compound	symmetry	system	functional	remark	result
the gas-phase dissociative electron attachment e⁻ + SnH3(OiPr) → SnH3 + OiPr⁻	-	-	r²SCAN-D4//ωB97X-D3(BJ)	not checked against measurements	thermochemical threshold energy at 0 K 1.43 eV
non-crystalline SiO<sub>2</sub> with 4.1 surface OH groups per square nanometer	-	tetraisopropoxohafnium adsorbed, surface cell area 1.45 nm²	HSE06-D3(BJ)//r²SCAN+rVV10	not checked against measurements; one patch of a glass that a learned potential made; the slab has a lower form	molecular adsorption energy (negative if bound) -1.70 eV
the gas-phase dissociation La(SH)⁻ → La + SH⁻	-	-	ωB97M-V//ωB97X-D3(BJ)	not checked against measurements; an atom's spin-orbit lowering may be too small	dissociation energy at 0 K 2.32 eV
rutile TiO<sub>2</sub> with 2 Ti replaced by Zn and 4 by Ta in a supercell of 12 formula units	-	lowest arrangement found, stress-free, space group Cmm2, the ideal rutile cell's axes a ≤ b	r²SCAN+rVV10	not checked against measurements	lattice constant a 4.649 Å; lattice constant b 4.649 Å; lattice constant c 3.028 Å; volume per formula unit 32.72 Å³; largest deviation of a cell angle from 90° 0.3 degrees
adsorbed ZrCl<sub>4</sub> on Si(111):Cl with every surface Si site bearing one Cl	-	molecular adsorption, coverage 0.87 nm⁻²	rev-vdW-DF2//r²SCAN+rVV10	not checked against measurements	adsorption energy (negative if bound) -0.30 eV
reaction Ru(C6H6)(chd)* → Ru(C6H6)* + chd* on Ru(0001) precovered with 7.5 O per nm²	-	1.59 nm² cell, chd: 1,3-cyclohexadiene	RPBE//rev-vdW-DF2	-	energy of the transition state relative to the gas-phase reactant 4.37 eV
adsorbed HCl on a fluorinated monoclinic HfO<sub>2</sub> (-111) surface carrying 18.3 F atoms per nm²	-	molecular adsorption, coverage 0.76 nm⁻²	rev-vdW-DF2//r²SCAN+rVV10	not checked against measurements; the surface is metastable, as it has a lower form; a bond of the surface opens	adsorption energy (negative if bound) -0.28 eV
OH⁻ formation from gaseous CO(OH)<sub>2</sub> by electron-induced ion-pair dissociation, leaving HOCO⁺	-	parent molecule: carbonic acid	CCSD(T)//ωB97X-D3(BJ)	not checked against measurements	thermochemical threshold energy at 0 K 11.00 eV
interstitial H near the a-HfO<sub>2</sub>/a-InGaZn<sub>4</sub>O<sub>7</sub> interface	-	site in a-HfO<sub>2</sub> at 5.8 Å from interface no. 2, bound to 1 O in the +1 state and to 2 Hf in the -1 state	HSE	one site in one model	net spin moment (charge state -1) 0.00 μB; length of the H atom's shortest bond, to Hf (charge state -1) 2.019 Å; intrinsic atomic orbital (IAO) charge of the H atom (charge state -1) -0.32 e
the reaction Ta((CH3)3CN)(NH2)* → Ta(NH2)* + (CH3)3CN* on N-terminated ε-TaN(10-11)	-	-	harmonic transition-state theory on rev-vdW-DF2	this method missed its lab check on barriers	log10 of the forward rate constant in s⁻¹ (200 °C) 1.2; log10 of the forward rate constant in s⁻¹ (300 °C) 3.3; log10 of the forward rate constant in s⁻¹ (400 °C) 4.8; log10 of the backward rate constant in s⁻¹ (300 °C, per site at unit coverages) 5.4
LiIrIn<sub>2</sub>	Fm-3m	(111) surface orientation, in-plane transport direction orthogonal to [10-1], no grain boundaries, purely diffuse surface scattering	r²SCAN + a Boltzmann size-effect model	not checked against measurements; its bulk resistivity comes from a calculation that missed its lab check	square-wire resistivity at 295 K (5 nm wide) 27.8 μΩ cm; square-wire resistivity at 295 K (10 nm wide) 18.2 μΩ cm; square-wire resistivity at 295 K (20 nm wide) 13.4 μΩ cm
amorphous In-Ga mixed oxide with a molar In-to-Ga ratio of 1:1	-	In atom (with a share of the trapped electrons; neighbours O at 2.09, 2.19, 2.29 and 2.38 Å; nearest metal In at 2.87 Å; 1.55 Å from the defect) at an O vacancy (charge 0; the missing O was bonded to 2 In and 1 Ga; nearest metals In at 1.6 Å, In at 1.8 Å, Ga at 2.2 Å, Ga at 3.6 Å and Ga at 3.7 Å)	r²SCAN	a learned potential made the glass	gain of s electrons in the atom's sphere (relative to the same atom without the defect) 0.12
monoclinic (P21/c) ZrO2 with N on 6.25% of the anion sites and compensating vacancies on 3.12% of the O sites	-	stress-free, Zr32O58N4 cell	LDA	not checked against measurements	shortest edge of the pseudocubic cell 5.113 Å; middle edge of the pseudocubic cell 5.166 Å; longest edge of the pseudocubic cell 5.267 Å
TiN(100) (clean surface)	-	(benzene)(1,3-cyclohexadiene)ruthenium adsorbed on a full inhibitor layer of butanethiol (bound by BuSH → C4H9S* + ½ H2; 5.6 per nm²), less one molecule per cell,, 10 Pa gas pressure, 1.78 nm² cell	transition-state theory on r²SCAN+rVV10	not checked against measurements; the reference layer relaxed to a lower form; with estimated vibrations	log10 of the equilibrium fractional coverage by the intact molecule, ignoring reactions (250 °C) -8.9
Ta(C<sub>2</sub>H<sub>5</sub>)Cl<sub>4</sub>* on Al-terminated Al<sub>3</sub>Ta(110)	-	-	rev-vdW-DF2	-	shortest bond from adsorbate Ta to surface Ta 3.01 Å; shortest bond from adsorbate Ta to surface Al 3.10 Å; shortest bond from adsorbate Cl to surface Al 2.32 Å; Ta-C bond length within the adsorbate 2.31 Å; C-C bond length within the adsorbate 1.52 Å; longest Ta-Cl bond length within the adsorbate 2.52 Å
ordered Hf<sub>0.5</sub>Zr<sub>0.5</sub>O<sub>2</sub>	Pc	Sb on the Hf site (SbHf), polar orthorhombic phase, Hf and Zr in alternate (001) planes, charge -2, spin 1/2, about C1 symmetry, nucleus: O with 2 Zr at 2.00 to 2.23 Å and 1 Hf at 2.11 Å, 2.23 Å from the atom with the most spin	HSE	this charge is never the stable one; a lower, rearranged state exists	isotropic ¹⁷O hyperfine coupling a -12.1 MHz; axial ¹⁷O hyperfine coupling b (A∥ = a + 2b) -3.70 MHz; quadrupole coupling eQVzz/h of ¹⁷O 1.70 MHz; field-gradient asymmetry η 0.49; net spin on the atom (in its Voronoi cell) 0.060 electrons; net s spin on the atom (in its PAW sphere) 0.001 electrons
the aqueous oxidation of the Si-Ge bond of Si(OSiH3)2(GeH3)-GeH3 (a cluster model of SiGe under its native oxide) by H2O2	-	3 further explicit waters, etchant at 1 mol/L, multistep oxidation	ωB97M-V/SMD//B3LYP-D4	this method missed its lab check; in ωB97M-V/SMD it lies below a neighboring minimum, so is no barrier from that side	Gibbs energy of the first transition state relative to the separated reactants (Si-O forms and H transfer, 25 °C) 66.5 kJ/mol
glassy InGaZnO<sub>4</sub>	-	20 non-hydroxyl O atoms (those within 4 Å of the defect) at an O vacancy holding two H (charge +2; as one H on metal and a hydroxyl; the missing O was bonded to 1 In, 1 Ga and 1 Zn; nearest metals Zn at 1.9 Å, Ga at 2.0 Å, In at 2.5 Å, Ga at 2.7 Å and Ga at 3.1 Å)	r²SCAN	not checked against measurements; a learned potential made the glass; without the cell's charged background, about 0.2 eV higher per unit of positive charge	mean initial-state O 1s binding-energy shift (relative to the same atoms without the defect) 0.16 eV
an isolated pair of neutral Cr and Co atoms	-	lowest electronic state found, spin-unrestricted	scalar-relativistic r²SCAN	-	net number of unpaired spins (1.4 Å apart) 3; net number of unpaired spins (1.5 Å apart) 3
tetragonal P42/nmc ZrO<sub>2</sub> with Ge substituting 6.25% of the cations	-	Zr<sub>30</sub>Ge<sub>2</sub>O<sub>64</sub> SQS supercell, one configuration, matched to the polar phase's (001) plane at +2% biaxial strain, own lowest-energy orientation	GGA-PBEsol	not checked against measurements; the tetragonal cell is distorted, and is tetragonal only on average	mean optical permittivity 5.29
amorphous oxide with a metal composition of In:Ga:Zn = 4:2:3	-	O atom (bonded to 1 In, 1 Ga and 1 Zn; 3.34 Å from the defect) (the higher in coupling of 2 such) at an O vacancy holding one H (charge -1; as H on metal; the missing O was bonded to 2 In and 2 Zn; nearest metals In at 2.1 Å, Zn at 2.2 Å, Zn at 2.3 Å, In at 2.4 Å and In at 2.8 Å)	r²SCAN	such values missed their lab check; a learned potential made the glass; it may ionize in a larger cell; metals trap two of the electrons, and in HSE06 such forms are almost never as stable as charge +1	quadrupole coupling C_Q of ¹⁷O 5.35 MHz; field-gradient asymmetry η 0.50
monoclinic (P21/c) HfO2 with Co on 6.25% of the cation sites and compensating vacancies on 3.12% of the O sites	-	stress-free, one quasi-random Hf30Co2O62 cell	LDA	not checked against measurements	shortest edge of the pseudocubic cell 5.058 Å; middle edge of the pseudocubic cell 5.115 Å; longest edge of the pseudocubic cell 5.222 Å
isolated W atom on Cu(111) precovered with 1/4 monolayer of S	-	-	GGA-PBEsol	the same calculation in r2SCAN+rVV10 missed its lab check on metal adatoms; the added element's arrangement is assumed	adsorption energy from the free atom (negative if bound) -7.884 eV
F_O in amorphous In-Zn oxide (In:Zn = 1:5)	-	O site originally coordinated by four Zn atoms at 1.95, 1.96, 1.96 and 2.01 Å	HSE	a learned potential made the glass; not checked against measurements; one site in one model	reaction energy of filling the O vacancy (negative if favourable) (from ½F2, charge 0 when empty and +1 when filled, Fermi level at the conduction band minimum) -4.47 eV; reaction energy of filling the O vacancy (negative if favourable) (from ½F2, charge +2 when empty and +1 when filled, Fermi level at the conduction band minimum) -3.78 eV